DFT results

LiCuZnHfS4 (space group #16) / HSE06 / effective mass of electrons 0.50 m_0
CdOsF6 (space group #148) / v2-sregTM / total magnetic moment per atom 0.25 μB/atom
ordered Cd0.2Zn0.8O (space group #139), +2% biaxial strain in the (001) plane / r2SCAN / strain energy Es 4.996 meV per atom / direction-averaged in-plane stress σip (positive for tension) 3.629 GPa
Y2Sc3GaN6 (space group #99), at 5 GPa / PBEsol (remark: doubtful: the gap is so narrow that the bands may be crossed or inverted) / calculated Eg (direct) 0.110 eV
Cs2CrF4 (space group #139) / PBEsol+DMFT (remark: not the ground state) / calculated band gap 3.37 eV
NiCoSn4 (space group #97) / r2SCAN / DOS within ~0.2 eV of EF 0.435 states/eV per atom
LiSr2AuO4 (space group #123) / PBEsol (remark: without LO-TO splitting) / highest optical phonon frequency at Γ 629 cm^-1
Ti2NiSi2 (space group #127) / PBEsol / compression modulus 172 GPa